DFT results

Within r²SCAN + Boltzmann transport with a constant mean free path, Rh3Te2 (Cmcm) (r2SCAN structure, axes a < c < b) (remark: not checked against measurements) is found to have a transverse ordinary magnetoresistance Δρ/ρ_0 (three-axis mean, B × mean free path = 100 T·nm) of 2.9 %, a transverse ordinary magnetoresistance Δρ/ρ_0 (three-axis mean, B × mean free path = 1000 T·nm) of 51 %, a longitudinal orbital MR ratio [ρ(B) − ρ(0)]/ρ(0) at Bℓ = 100 T nm, three-axis mean of 1.6 % and a longitudinal orbital MR ratio [ρ(B) − ρ(0)]/ρ(0) at Bℓ = 1000 T nm, three-axis mean of 22 %. Within scalar-relativistic CCSD(T), an isolated neutral Ba–Pb atom pair (zero of energy at infinitely separated atoms, lowest electronic state obtained) (remark: not checked against measurements; lacks spin-orbit coupling, which matters here) is found to have a two-body interaction energy at 2 Å separation of 9.482 eV, a two-body interaction energy at 2.2 Å separation of 4.215 eV, a two-body interaction energy at 2.4 Å separation of 1.648 eV, a two-body interaction energy at 2.6 Å separation of 0.519 eV and a two-body interaction energy at 2.8 Å separation of -0.427 eV. Within r2SCAN, an In atom (bonded to 5 O and 1 H; to 6 O without the defect; 2.28 Å from the defect) at an O vacancy holding two H (charge +2; as one H on metal and a hydroxyl; the missing O was bonded to 2 In, 1 Ga and 1 Zn; nearest metals Ga at 1.7 Å, Zn at 2.2 Å, In at 2.3 Å, In at 2.3 Å and In at 3.7 Å) in a-InGaZnO4 cooled at a rate of 270 × 10¹² K/s (remark: not checked against measurements; a learned potential made the glass; without the cell's charged background, about 0.2 eV higher per unit of positive charge; with the core hole its sign may differ) is found to have an In 1s binding energy shift in the initial-state approximation, relative to the In mean in the pristine film of 0.64 eV and an In 1s binding energy shift in the initial-state approximation, relative to the same atom without the defect of 0.55 eV. An In atom (bonded to 4 O; 2.86 Å from the defect) at an O vacancy holding one H (charge -1; as H on metal; the missing O was bonded to 1 In, 1 Ga and 1 Zn; nearest metals Zn at 1.8 Å, In at 1.8 Å, In at 2.8 Å, In at 2.9 Å and Ga at 3.1 Å) in a-InGaZnO (In:Ga:Zn = 4:2:3) was studied in r2SCAN (remark: not checked against measurements; a learned potential made the glass; metals trap two of the electrons, and in HSE06 such forms are almost never as stable as charge +1; without the cell's charged background, about 0.2 eV higher per unit of positive charge; with the core hole its sign may differ), where its In 1s binding energy shift in the initial-state approximation, relative to the In mean in the pristine film equals 0.32 eV and its In 1s binding energy shift in the initial-state approximation, relative to the same atom without the defect equals -0.04 eV. Within r²SCAN+rVV10, the reaction Hf(NEtMe)4 → C12H31HfN4* + H* (by C-H scission; Hf(NEtMe)4 = tetrakis(ethylmethylamido)hafnium) at a full inhibitor layer of ethanol (bound by EtOH → C2H5O* + ½ H2; 4.7 per nm²) on clean Cu(111) surface (1.48 nm² periodic slab model) (remark: an unconfirmed saddle; the inhibitors move aside, over an unknown barrier) is found to have a transition-state Bader charge of the reacting Cu atom of 0.18 e, a transition-state Bader charge of the reacting C atom of -0.19 e and a transition-state Bader charge of the reacting H atom of -0.11 e. Within LDA, wurtzite-structure Zn0.67Mg0.33O with 2.08% cation-site occupancy by zirconium and 2.08% charge-compensating metal-site vacancies (fully relaxed Zn30Mg16ZrO48 supercell, one special quasi-random structure) (remark: the same calculation in r2SCAN+rVV10 missed its lab check) is found to have an ε_xx^∞ (x ⊥ c) of 3.98 and an extraordinary component of the high-frequency dielectric tensor, E ∥ c of 4.08. Within HISS, N on O's site in amorphous In-Zn oxide (In:Zn = 1:1) (at an O site originally bonded to Zn at 1.97 Å, Zn at 1.98 Å, Zn at 2.02 Å, In at 2.21 Å) (remark: a learned potential made the glass; not checked against measurements, and a related check on crystals missed; a single hole may be bound too weakly; one site in one model) is found to have a trap depth E_c − E_t (+/0) of 0.80 eV, a trap depth E_c − E_t (0/-) of 1.07 eV, a trap level E_t − E_v (+/0) of 1.96 eV and a trap level E_t − E_v (0/-) of 1.69 eV. *Al(C2H5)3 + *RuCl4 → *Al(C2H5)3Cl + *RuCl3 on Al-terminated RuAl(100) was studied in RPBE//rev-vdW-DF2 (remark: this method puts whole depositions too far uphill; a pose with a barely broken bond is lower; a bond is so stretched that an adsorbate may be little more than its pieces), where its reaction energy at infinite separation of the adsorbed species equals -0.41 eV.